When the (110) surface of NbMnFeAl (F-43m) (4.2 Å film) is calculated with r²SCAN+SOC, the magnetic moment per atom is 0.83 μB per atom.

When RuCo2Cu2Al5 (Amm2) is calculated with r²SCAN, the magnetic moment per atom is 0.20 μB per atom.

We ran HSE06 on CoPt2Ni (Pmm2) (remark: doubtful: the cells may be in different spin or electronic states, so their differences needn't come from the stated change) and found that its magnetic moment per atom is 0.96 μB per atom.

When a (110) film of IrCoCuAl (about 8 Å thick, with Ni for the outermost Al) is calculated with r²SCAN, the magnetic moment per atom is 0.64 μB per atom.

We ran r²SCAN+D3(BJ) on a (110) slab of TiVO4 (C2221) (d_slab = 9.2 Å) and found that its magnetic moment per atom is 0.17 μB per atom.

We ran r²SCAN on a (110) slab of CoPtZn2 (Fm-3m) (d_slab = 8.3 Å) and found that its magnetic moment per atom is 0.40 μB per atom.

When the (110) surface of Fe3Al5 (P4/mmm) (8.3 Å film) is calculated with GGA-PBEsol, the magnetic moment per atom is 0.31 μB per atom.

We ran r²SCAN+D3(BJ) on a sheet of Ti3VTe8 (R-3m) (2-layer stack) and found that its magnetic moment per atom is 0.14 μB per atom.

We ran GGA-PBEsol on a (010) slab of KMnF4 (P21/c) (d_slab = 7.7 Å) and found that its magnetic moment per atom is 0.67 μB per atom.

We ran HSE06 on Mn2GeSe4 (I-42m) (remark: not the ground state) and found that its magnetic moment per atom is 1.43 μB per atom.

When a (11-20) slab of CoAg2Cu (R3m) (d_slab = 5.4 Å) is calculated with GGA-PBEsol, the magnetic moment per atom is 0.44 μB per atom.

We ran GGA-PBEsol on IrNi4 (I4/m) and found that its magnetic moment per atom is 0.27 μB per atom.

We ran GGA-PBEsol on a (10-10) film of Fe2Ge (with a thickness of about 11 Å) and found that its magnetic moment per atom is 1.43 μB per atom.

We ran PBEsol+SOC on a (001) slab of Nb6Mn5Ru (Immm) (d_slab = 6.5 Å) and found that its magnetic moment per atom is 0.39 μB per atom.

When a (001) film of ZrTiSi (around 7 Å in thickness, indices relative to the ordered structure's axes, outermost Zr exchanged for V) is calculated with MS-PBEl (remark: doubtful), the magnetic moment per atom is 0.18 μB per atom.

When the (10-10) surface of FeNi2 (P-62m) (11.7 Å film) is calculated with HSE12 (remark: doubtful: the cells may be in different spin or electronic states, so their differences needn't come from the stated change), the magnetic moment per atom is 1.60 μB per atom.

We ran vdW-DF-C09 on the (100) surface of CrIr3 (Pmmn) (8.5 Å film) and found that its magnetic moment per atom is 0.19 μB per atom.

When a (100) slab of V2Ni3 (Cmcm) (d_slab = 12.6 Å) is calculated with r²SCAN+rVV10, the magnetic moment per atom is 0.58 μB per atom.

We ran PBEsol+SOC on a (110) slab of B1 NdN (d_slab = 3.5 Å) and found that its magnetic moment per atom is 1.48 μB per atom.

We ran r²SCAN on Sr2Mn3As2O2 (I4/mmm) and found that its magnetic moment per atom is 1.53 μB per atom.

We ran GGA-PBEsol on the (110) surface of Mn2Au3Al (P4mm) (7.1 Å film) and found that its magnetic moment per atom is 1.36 μB per atom.

We ran GGA-PBEsol on Sc4Co3Ga (P4/mmm) and found that its magnetic moment per atom is 0.07 μB per atom.

We ran GGA-PBEsol on RbUAuTe3 (Cmcm) and found that its magnetic moment per atom is 0.33 μB per atom.

We ran GGA-PBEsol on a (100) slab of Nb4CrN5 (I4/m) (d_slab = 10.3 Å) and found that its magnetic moment per atom is 0.15 μB per atom.